r²SCAN ΔSCF on r²SCAN+rVV10 geometries gives a C atom (in C4HF6; bonded to 2 F and C) of reacted hexafluorobutadiene (turned into C4HF6 (with H from the slab, on Hf and O)) on hydroxylated monoclinic HfO$_2$(001) surface (7.6 bridging OH/nm²) (coverage 0.95 per nm²) (remark: not checked against measurements; other products may be lower; less sure, as electrons probably drifted into a level that the hole pulls down) a core-level C 1s binding-energy shift (relative to C bonded to 2 F and C in gaseous C4F6) of -0.68 eV and a final-state (screening) part of the C 1s shift (relative to C bonded to 2 F and C in gaseous C4F6) of -0.90 eV. HSE06 ΔSCF on r²SCAN+rVV10 geometries predicts that a C atom (in a molecule with no bond to the surface; bonded to 3 H and N; one of 8 alike) of intact adsorbed Zr(NMe2)4 on SiO$_2$ (amorphous, Si-CH$_3$ coverage 4.1 nm⁻²) (coverage 0.69 per nm²) (remark: not checked against measurements; one small patch, and a learned potential made the glass) has a core-level C 1s binding-energy shift (relative to C bonded to 3 H and N in gaseous Zr(NMe2)4, a mean over 8 such atoms) of -0.72 eV.